First-principles data

SCAN predicts that a sheet of NbSe2 (space group P63/mmc) (2 layers) has a mean density of states in a window of roughly ±0.2 eV centred on E$_{F}$ of 0.858 states/eV per atom. PBE+D3(BJ) gives an ultrathin sheet of V$_{2}$CO$_{2}$ (space group #119) (number of layers: 3) a mean density of states in a window of roughly ±0.2 eV centred on E$_{F}$ of 0.763 states/eV per atom, a spin polarisation near the Fermi level of 46.88 % and a largest on-site spin moment of 0.435 μB. PBE gives a (11-20) film of Al (about 10 Å thick, with W for the outermost Al) a mean density of states in a window of roughly ±0.2 eV centred on E$_{F}$ of 0.603 states/eV per atom. WC gives the (11-20) surface of θ-TaN (space group P-6m2) (5.9 Å film) a mean density of states in a window of roughly ±0.2 eV centred on E$_{F}$ of 0.555 states/eV per atom.